pristine (111) facet of Cu, ordered monolayer of the phosphonic acid C6H6F9O3P (R-PO(OH)2 → RPO3H* + ½ H2, R = 1H,1H,2H,2H-perfluorohexyl), 3.04 molecules per square nanometre, with 1 in the computational cell
functional: rev-vdW-DF2
remark: this kind of calculation missed its lab check
monolayer thickness (from the uncoated surface's top atom to the molecules', not counting H): 9.6 Å

(0001)-oriented α-Al2O3 with a hydroxylated surface (15.3 bridging OH sites/nm²), ordered monolayer of the aminosilane C14H16F17NSi (O-H* + R-SiMe2(NMe2) → O-SiMe2R* + HNMe2, R = 1H,1H,2H,2H-perfluorodecyl), 2.04 molecules per square nanometre, with 2 in the computational cell
functional: rev-vdW-DF2
remark: this kind of calculation missed its lab check
monolayer thickness (from the uncoated surface's top atom to the molecules', not counting H): 10.9 Å

pristine (110) facet of W, ordered monolayer of the phosphonic acid C12H27O3P (R-PO(OH)2 → RPO3* + H2, R = dodecyl), 3.54 molecules per square nanometre, with 1 in the computational cell
functional: rev-vdW-DF2
remark: this kind of calculation missed its lab check
monolayer thickness (from the uncoated surface's top atom to the molecules', not counting H): 12.8 Å

unmodified HfO2(-111) in the monoclinic phase, ordered monolayer of the carboxylic acid C5H10O2 (R-COOH → RCOO* + H*, R = butyl, H* on a surface anion), 2.29 molecules per square nanometre, with 1 in the computational cell
functional: rev-vdW-DF2
remark: this kind of calculation missed its lab check
monolayer thickness (from the uncoated surface's top atom to the molecules', not counting H): 3.1 Å

bare Ru(0001), ordered monolayer of the sulfonic acid C8H18O3S (R-SO3H → RSO3* + ½ H2, R = octyl), 3.97 molecules per nm², 1 per cell
functional: rev-vdW-DF2
remark: this kind of calculation missed its lab check
monolayer thickness (from the uncoated surface's top atom to the molecules', not counting H): 10.4 Å